DFT results

When ZrTaSi$_2$ in No. 47 (at 12 gigapascals) is calculated with DFT (PBE), the lattice constant a is 3.679 Å, the lattice constant b is 3.750 Å, the lattice constant c is 4.558 Å, the density is 8.668 g/cm³, the mean distance to the nearest neighbour is 2.627 Å and the shortest distance from Ta to its first shell of neighbours is 2.627 Å.